Compound  Symmetry  Theory  Volumetric mass density [g/cc]  Energy above the convex hull of competing phases [meV atom⁻¹]  Cohesive energy per atom [eV atom⁻¹]
RbMnIO6  P312, #149  r2SCAN meta-GGA  4.29  -9  3.72